DFT results

## Se4SnZr, 2D sheet
RPBE results
D(E) averaged from about 0.2 eV below to about 0.2 eV above EF: 0.194 states/eV per atom

## N4TaV3 in Pmm2, no. 25
SevenNet-0 (machine-learned potential) results
ΔEf: -1.0 eV/atom

## InPS4 in I-4, no. 82, +1.5% biaxial strain in the (100) plane
PBEsol results
static εr: 9

## AuGeLi2 in F-43m, no. 216
AM05 results
D(E) averaged from about 0.2 eV below to about 0.2 eV above EF: 0.253 states/eV per atom
mean Fermi speed: 9.928 10⁵ m/s

## NbRuCo3Cu3 in P-4m2
SevenNet-l3i5 (machine-learned potential) results
mean atomic volume: 12 Å³/atom

## ScAlN2 in C2/m, +2% biaxial strain in the (001) plane
PBEsol results
unit-cell parameter a: 10.23 Å
length of lattice vector b: 3.085 Å
unit-cell edge length c: 5.215 Å
ρ: 4.099 g/cm³
average distance from each atom to its closest neighbor: 2.091 Å
minimum first-shell coordination distance d_min of Sc: 2.114 Å

## Pd3Ni5Si8 in Pm, -1.5% biaxial strain in the (010) plane
PBE results
mean atomic volume: 13 Å³/atom

## PbGe3 in P3m1
SCAN results
D(E) averaged from about 0.2 eV below to about 0.2 eV above EF: 0.182 states/eV per atom
mean Fermi speed: 4.291 10⁵ m/s

## CdF2H2Zn in Cmmm, no. 65, at 15 GPa
SevenNet-0 (machine-learned potential) results
mean atomic volume: 9 Å³/atom

## Cu2SSe in P3m1
PET-MAD-S 1.6 (machine-learned potential) results
remark: without LO-TO splitting
highest optical phonon frequency at Γ: 317 cm^-1

## α-C2SiTi3
PET-OMat-S (machine-learned potential) results
ΔEf: -0.9 eV/atom

## O9Pb3SnTi2 in Pm, no. 6, -1.6% uniaxial strain along [010]
PBE results
maximum distance from Pb to its first-shell neighbors: 2.950 Å
average lateral strain: 0.789 %